- Mg₄Pd₃Au in R3̄m, (0001)-oriented surface, terminated by a half-occupied layer of Au over Mg: r²SCAN work function φ 4.06 eV
- BaMg6Ag4 in P-6m2, (10-10) surface, ending in half a plane of Ba over Mg: r²SCAN work function φ 2.96 eV
- Pd₅GaAs in P4/mmm, (001)-oriented surface, terminated by a half-occupied layer of As over 2 Pd: r²SCAN work function φ 5.23 eV
- ErRhSn in P6̄2m, (112̄1)-oriented surface, terminated by Rh over Sn: r²SCAN work function φ 4.26 eV
- Ba₂Ir₃PdSb₄ in P4̄m2, (001)-oriented surface, terminated by a half-occupied layer of Ba over Sb: r²SCAN work function φ 1.82 eV
- ZrNb₂C₂ in Immm, (001)-oriented surface, terminated by a half-occupied layer of Zr over C: r²SCAN work function φ 2.56 eV
- C15 Laves phase BaPt₂, (110)-oriented surface, terminated by a half-occupied layer of Pt over BaPt: r²SCAN work function φ 3.31 eV
- Mg₃Au₂Sn in P4/mmm, (101)-oriented surface, terminated by Au over Mg: r²SCAN work function φ 3.95 eV
- ScTaGe in P4/nmm, (001)-oriented surface, terminated by Sc over Ge: r²SCAN work function φ 2.60 eV
- UGeS in P4/nmm, (100)-oriented surface, terminated by UGeS over UGeS: r²SCAN work function φ 3.82 eV
- Fe₂AlGe in P4/mmm, (001)-oriented surface, terminated by 2 Fe over AlGe: r²SCAN work function φ 4.05 eV
- Sr₃CaCu₄O₈ in Pmmm, (001)-oriented surface, terminated by SrO over CuO, SrO, CuO and CaO: r²SCAN work function φ 2.51 eV
- Ti₅CN₄ in Immm, (011)-oriented surface, terminated by Ti over C: r²SCAN work function φ 3.25 eV
- epsilon-tantalum(III) nitride in P6̄2m, (101̄0)-oriented surface, terminated by Ta over N: r²SCAN work function φ 4.55 eV; vs measured: TaN (phase not stated): work function = 4.3 eV (film, approximate, gate metal)
- TiVP in Pnma, (100) surface, ending in Ti over Ti: r²SCAN work function φ 3.97 eV
- YAuAl in Pnma, (100)-oriented surface, terminated by Y over Al: r²SCAN work function φ 2.61 eV
- AgTe3 in Im-3m, (211) surface, ending in AgTe over 2 Te: r2SCAN+rVV10 work function φ 5.10 eV
- CsCl-type SmCd, (111)-oriented surface, terminated by Cd over Sm: r²SCAN work function φ 3.66 eV
- Sc2Mg2CuAgAu2 in P-4m2, (101) surface, ending in CuAg over 2 Sc: r²SCAN work function φ 3.85 eV
- Nb5Ge3 in I4/mcm, (110) surface, ending in 2 Nb over Ge: r²SCAN work function φ 3.82 eV
- Y₆PtSe₂S₃ in C2/m, (001)-oriented surface, terminated by Y over S: r²SCAN work function φ 2.72 eV
- Hf2AlGe3 in Amm2, (102) surface, ending in half a plane of Ge over Ge and Hf: r²SCAN work function φ 4.55 eV
- ZrFe₂Zn₂₀ in Fd3̄m, (111)-oriented surface, terminated by a half-occupied layer of Zn over 3 Zn: r²SCAN work function φ 4.34 eV
- Zr₄Al₃C₆ in P6₃/mmc, (0001)-oriented surface, terminated by Al over C: r²SCAN work function φ 2.69 eV